Computed values

With a mean-field microkinetic model on RPBE//rev-vdW-DF2 (worse than guessing on published processes), we obtain for thermal atomic layer deposition of ruthenium on the Ru(10-11) surface with Ru(dmbd)(CO)₃ followed by O₃ and then H₂ (doses: 10 Pa for 2 s then 100 Pa for 10 s then 100 Pa for 10 s, with 5 s purges, dmbd: 2,3-dimethylbutadiene) (remark: this model missed its lab check; the precursor already loosens a ligand as it lands; the model has no sink for the precursor's carbon, so any that stays limits growth; saturation is unsure, as dense layers rebuild the surface; self-limited growth) a net areal density of Ru atoms added per cycle at 100 °C of 1.6 atoms/nm², a net areal density of Ru atoms added per cycle at 200 °C of 2.6 atoms/nm², a net areal density of Ru atoms added per cycle at 300 °C of 1.6 atoms/nm² and a net areal density of Ru atoms added per cycle at 400 °C of 0.34 atoms/nm².